initially bare NiO(100), after replacing 0.7 O per nm² by 2 Cl each, 1.38 nm² cell
functional: rev-vdW-DF2//r2SCAN+rVV10
vacuum potential energy step change from the unmodified surface, relative to the deep-slab potential: 0.62 eV

ferroelectric orthorhombic HfO2, nearest-neighbor V_{O}–V_{Hf} pair, ground-state structure at each charge state q
functional: DD-r2SCAN
remark: a doubtful electronic state; not checked against measurements
E(2−/3−) - E_VBM: 5.51 eV
∂(ε(-2/-3) − E_VBM)/∂P: 6 meV/GPa
pressure coefficient of EC − ε(-2/-3): 5 meV/GPa